Simulation summary

| crystal | space group | system | method | remark | result |
|---|---|---|---|---|---|
| low quartz (SiO2) | - | Cu_i–Hf_Si complex, charge +2, spin 1/2, about C1 symmetry, nucleus: O with 2 Si at 1.68 Å and 1 Cu at 1.92 Å, 1.92 Å from the atom with the most spin | PBEsol on HSE06 geometries | - | isotropic ¹⁷O hyperfine coupling a -26.5 MHz; axial ¹⁷O hyperfine coupling b (A∥ = a + 2b) -12.0 MHz; quadrupole coupling eQVzz/h of ¹⁷O 5.39 MHz; net spin on the atom (in its Voronoi cell) 0.067 electrons |
| α-Al2O3 | No. 167 | Re_Al, charge +1, spin 3/2, about C3 symmetry, nucleus: O with 3 Al at 1.88 to 2.07 Å and 1 Re at 2.02 Å, 2.02 Å from the atom with the most spin, mean of 3 alike | r2SCAN on HSE06 geometries | - | quadrupole coupling eQVzz/h of ¹⁷O 2.73 MHz; net spin on the atom (in its Voronoi cell) 0.086 electrons |
| first intermediate in the aqueous cleavage of the Zr-O bond of Zr(OSiH3)2(OH)-OSiH3 (a cluster model of a silicate of Zr) by F⁻ | - | 3 further explicit waters, etchant at 1 mol/L, a path on which the metal first binds the new group; at this point: with the bond whole and a new group other than water on the metal | ωB97M-V/SMD//B3LYP-D4 | - | Zr-O Wiberg bond order (bond to the leaving group) 0.75; intrinsic atomic orbital charge on the central Zr 1.71 e; intrinsic atomic orbital charge on the leaving O -0.95 e; Zr-F Wiberg bond order (new bond) 0.59 |
| fluorinated monoclinic HfO2(-111), with 18.3 F per nm² | - | ligand transfer F* + Al(CH3)3 → CH3* + AlF(CH3)2, which hands CH3 to a top Hf atom (originally bonded to 5 F and 3 O; already with 2 CH3 in place of as many F), 1.31 nm² cell | rev-vdW-DF2//r2SCAN+rVV10 | not checked against measurements; a surface atom is also pulled from its site; the starting surface has a lower form; the surface is metastable, as it has a lower form | reaction energy (from the separated reactants to the separated products) 0.60 eV; reaction energy (from the separated reactants to the adsorbed products, before desorption) -1.22 eV; desorption energy of the gaseous product 1.83 eV |
| ZrC | No. 225 | cobalt diffusing by the vacancy mechanism, substitutional on the Zr site, paired with V_Zr | PBEsol on r2SCAN geometries | not checked against measurements; a lower path may be missing; activation energies built on it missed their lab check | migration barrier (in all three dimensions) 4.49 eV; top of the highest hop in which the guest moves (above the lowest guest-vacancy pair) 4.39 eV |
| a-In-Zn-O (cation ratio In:Zn = 1:3) | - | O atom (bonded to 3 In; 3.06 Å from the defect) at an O vacancy with one H 2.4 Å away (charge -1; as H on metal; the missing O was bonded to 1 In and 3 Zn; the metals nearest to the vacant site are In at 1.7 Å, Zn at 1.8 Å, Zn at 2.0 Å, Zn at 2.3 Å and In at 3.3 Å) | LAK on r2SCAN geometries | such values missed their lab check; a learned potential made the glass; it may ionize in a larger cell; metals trap two of the electrons, and in HSE06 such forms are almost never as stable as charge +1 | quadrupole coupling C_Q of ¹⁷O 4.19 MHz |
| amorphous As2Se3 | - | one NO molecule, at one cell's bottleneck, centred 2.6 Å from the nearest atom of the undisturbed glass, closest contact N to As 2.49 Å | transition-state theory on r2SCAN+rVV10 | not checked against measurements; a learned potential made the glass; the search can miss sites where the gas takes an electron or reacts; the gas only turns or shifts at the saddle; the barrier is only a lower bound for its path; uncertain by an order of magnitude or more; a real film may be far more permeable | log10 of the permeability in mol/(m s Pa) (that cell's, dilute gas, 25 °C) -22.2; log10 of the permeability in mol/(m s Pa) (that cell's, dilute gas, 200 °C) -19.8; log10 of the permeability in mol/(m s Pa) (that cell's, dilute gas, 400 °C) -18.5 |
| a-In-Zn-O (cation ratio In:Zn = 2:1) | - | Zn atom (bonded to 4 O; 3.59 Å from the defect) at interstitial H (charge +1; as a hydroxyl; nearest metals Zn at 2.4 Å, Zn at 2.6 Å, In at 2.7 Å, In at 2.9 Å and In at 2.9 Å) | HSE06 on r2SCAN geometries | such values missed their lab check; a learned potential made the glass | quadrupole coupling C_Q of ⁶⁷Zn 18.1 MHz |
| excess W atom dissolved in methylated organosilicate (SiCOH), one –CH3 per Si | - | most stable site in each amorphous cell, cell-averaged | DD-PBE0 on r2SCAN geometries | not checked against measurements; the glass is a bond-switching model; this method may prefer other sites | transition level above valence band (+2/+1) 3.22 eV |
| V_O + F near the interface of a-La2O3 on a-HfO2 | - | 0.5 Å into the a-HfO2 from interface 1 | HSE06 hybrid DFT | one site in one model; not checked against measurements | binding energy (positive if bound) relative to a free F atom (charge +1 before and after) 6.75 eV; binding energy (positive if bound) relative to a free F atom (Fermi level at the CBM of amorphous La2O3) 4.90 eV |
| amorphous In-Ga-Zn-O (In:Ga:Zn = 5:1:6) | - | O atom (bonded to 1 In and 2 Zn; 3.06 Å from the defect) at an O vacancy with one H 2.7 Å away (charge -1; as H on metal; the missing O was bonded to 1 In, 1 Ga and 1 Zn; the metals nearest to the vacant site are Ga at 1.6 Å, Zn at 1.7 Å, In at 2.3 Å, Zn at 3.2 Å and Zn at 3.7 Å) | r2SCAN meta-GGA | not checked against measurements; a learned potential made the glass; it may ionize in a larger cell; metals trap two of the electrons, and in HSE06 such forms are almost never as stable as charge +1; without the cell's charged background, about 0.2 eV higher per unit of positive charge; with the core hole its sign may differ | initial-state O 1s binding-energy shift (relative to its element's mean in the defect-free film) -0.04 eV; initial-state O 1s binding-energy shift (relative to the same atom without the defect) -0.10 eV |
| Hf(CH3) bound to the Si-terminated (210) face of HfSi (unit cell with b < c < a) | - | - | rev-vdW-DF2 | this method missed its lab check | formation energy (against Hf(s), CH4(g) and H2(g)) 0.90 eV |